Simulation summary

## clean Ni(111), ordered monolayer of the thiol C6HF5S (R-SH → RS* + ½ H2, R = pentafluorophenyl), 2.75 molecules per nm², 1 per cell
rev-vdW-DF2 results
remark: not checked against measurements; uncertain by about 0.2 μB; a lower structure may have been missed
m_spin(coated FM slab) − m_spin(uncoated FM slab): -0.8 μB per molecule

## cadmium-doped BAs (F-43m) with a dopant concentration of 5.7×10²⁰ atoms/cm³ (1.56% of the boron replaced), periodic array of neutral dopants, at the undoped r2SCAN lattice, no spin-orbit coupling
HSE06 on r2SCAN geometries results
remark: not checked against measurements
calculated band gap of the pristine host: 1.821 eV

## gas-phase reaction Hf(N(CH3)2)3Cp + cyclo[NHSiH2NHSiH2] → Hf(NHSiH2NHSiH2(cyclo[CHCHCHCHCH]))(N(CH3)2)3, second reactant: a molecular model of a silazane ring of two Si; surface modeled: silicon nitride
r2SCAN-D4//ωB97X-D3(BJ) results
remark: not checked against measurements; the new group bends back onto the metal, which a surface may not allow; a structure keeps a stray imaginary mode
298 K reaction enthalpy: -20.4 kJ mol⁻¹

## hafnium oxide (HfO2) (#29), Ti–Zr complex (TiHf–ZrHf), charge +1, spin 1/2, about C1 symmetry, nucleus: Zr with 7 O at 2.01 to 2.51 Å, part of the defect, 4.68 Å from the atom with the most spin
PBEsol on HSE06 geometries results
remark: not checked against measurements; a lower, rearranged state exists; the electron may be partly the host's own
⁹¹Zr quadrupole coupling constant CQ: -40.6 MHz

## reaction Al(Me-amd)(CH3)2* → Al(CH3)2* + Me-amd* on Al/Cu-terminated θ-CuAl2(101), Me-amd: N,N'-dimethylacetamidinate
harmonic transition-state theory on r2SCAN+rVV10//rev-vdW-DF2 results
remark: the same calculation in rev-vdW-DF2 missed its lab check on barriers
log10 of the forward rate coefficient in s⁻¹ at 200 °C: 11.6
log10 of the forward rate coefficient in s⁻¹ at 300 °C: 12.1
log10 of the forward rate coefficient in s⁻¹ at 400 °C: 12.2
log10 of the backward rate constant in site⁻¹ s⁻¹ at 300 °C and unit coverages: 13.0
log10 of the reactive sticking coefficient at 300 °C: 0.0

## Al(CH3)2Cl* → Al(CH3)2* + Cl* step on Al-terminated RuAl(100) at an acetylacetonate (acac) precoverage of 2.5 nm⁻², 1.61 nm² cell, acac: acetylacetonate
RPBE//rev-vdW-DF2 results
remark: the saddle has no imaginary mode on a rigid slab; it binds differently on the clean surface; the clean surface's cell may differ in width
difference in gas-referenced transition-state energy between the covered and clean surfaces (covered − clean): 1.14 eV

## near-interface Si vacancy in SiO2/Si0.75Ge0.25(110) with the Si0.75Ge0.25 strained to match Si, 8.7 Å into the Si0.75Ge0.25 from interface 1, at a site bonded to 4 Si
hybrid DFT (HSE06) results
remark: one site in one model
net spin magnetic moment in charge state -1: 1 μ_B
minimum Si–Si distance across the vacancy (q = -1): 2.72 Å
Hirshfeld spin on the main spin-bearing atom, Si, q = -1: 0.24 μ_B

## hydroxylated wurtzite ZnO(0001) (5.6 bridging OH/nm²), surface O atom (bonded to H and Zn, and to O of the adsorbate; donating an H bond to O; 0.5 Å above the adsorbate-free surface's top heavy atom) beside adsorbed atomic O, coverage 0.92 per nm²
HSE06 ΔSCF on r2SCAN+rVV10 geometries results
remark: the slab has an unscreened polarization field; the slab's own field lowers the top's lines by roughly 0.2 eV against the substrate's; a bond of the surface opens; less sure, as electrons probably drifted into a level that the hole pulls down
O 1s binding energy (referenced to the vacuum level of the adsorbate-free surface, calibrated to one measured line): 535.76 eV
ΔBE(O 1s) vs. the substrate peak: 2.65 eV